Simulation summary

Q: What does r2SCAN+rVV10 give for the reaction HfCl4 → HfCl3* + Cl* at a full inhibitor layer of 1-hexyne (bound by BuCCH + OH* → C6H9* + H2O; 5.0 per nm²), less one molecule per cell, on amorphous HfO2 with 6.7 OH/nm² (1.19 nm² periodic slab model) (remark: one patch of a glass that a learned potential made)?
A: The net Bader charge of the reacting O atom at the TS is -1.33 e and the net Bader charge of the reacting Cl atom at the TS is -0.73 e.

Task: estimate the transition-state theory on r2SCAN+rVV10 result for the reaction [C6H5N]H* + Hf(NMe2)4 → [C6H5N]Hf(NMe2)3* + HNMe2 (Hf(NMe2)4 = tetrakis(dimethylamido)hafnium) at a full inhibitor layer of aniline (bound by aniline + OH* → C6H6N* + H2O; 3.3 per nm²) on hydroxylated hexagonal La2O3(0001), with 10.0 OH per nm² (1.20 nm² cell, gas at 10 Pa) (remark: not checked against measurements; a higher saddle may lie on the way; an unconfirmed saddle; other bonds change too; the slab has a lower form; the surface has many forms, and lower ones may exist; the true top may be higher; with estimated vibrations).
Answer: Ea(from adsorbed state, 250 °C) in the Arrhenius rate law 1.49 eV, log10 of the pre-exponential factor for the reaction from the adsorbed state in s⁻¹ at 250 °C 10.5, common logarithm of the forward reaction rate coefficient (per second, from the adsorbed state) at 250 °C -3.9 and log10 of the reactive sticking probability at 250 °C -20.3